First-principles data

Within r2SCAN+rVV10, melt-quenched amorphous 86.4HfO2–10.8Al2O3–2.8Nb2O5 (mol%) (remark: a learned potential made the glass; this method failed its lab check; its conductivities tend to be low) is found to have a κ at 300 K in the Allen-Feldman model of 0.840 W/mK and a thermal diffusivity at 300 K of 0.333 mm²/s. Within r2SCAN meta-GGA, amorphous W51Y20P17Al12 (remark: a learned potential made the glass; the alloy has partly unmixed; not converged) is found to have a S(300 K) of -2.2 uV/K. melt-quenched amorphous 68.4SnO2–26.3ZnO–5.3Ga2O3 (mol%) was studied in r2SCAN+rVV10 (remark: a learned potential made the glass), where its ion-clamped dielectric constant equals 4.26 and its static dielectric constant ε_0 equals 15.2. Within r2SCAN+rVV10, melt-quenched amorphous 62.7ZrO2–19Ta2O5–11.8Al2O3–6.5SiO2 (mol%) (remark: a learned potential made the glass) is found to have an average Born dynamical charge of aluminum of 3.09 e, an average Born dynamical charge of oxygen of -2.35 e, an average Born dynamical charge of silicon of 3.68 e, an average Born dynamical charge of tantalum of 5.66 e and an average Born dynamical charge of zirconium of 5.15 e. Within r2SCAN+rVV10, melt-quenched amorphous 24.2Ga2O3–48.4SnO2–27.3ZnO (mol%) (remark: a learned potential made the glass) is found to have an average Born dynamical charge of gallium of 3.03 e, an average Born dynamical charge of oxygen of -2.05 e, an average Born dynamical charge of tin of 4.04 e and an average Born dynamical charge of zinc of 2.23 e. melt-quenched amorphous Si0.67Ca0.33O1.256N0.276 was studied in r2SCAN+rVV10 (remark: a learned potential made the glass; this method failed its lab check; its conductivities tend to be low), where its κ at 300 K in the Allen-Feldman model equals 0.877 W/mK and its thermal diffusivity at 300 K equals 0.442 mm²/s. a-Ca70Zr20Fe10 was studied in r2SCAN meta-GGA (remark: a learned potential made the glass; the alloy has partly unmixed), where its ρ equals 2.38 g/cm^3. melt-quenched amorphous Si0.87Zr0.13O0.918N0.721 was studied in r2SCAN meta-GGA (remark: a learned potential made the glass), where its static dielectric constant ε_0 equals 7.397.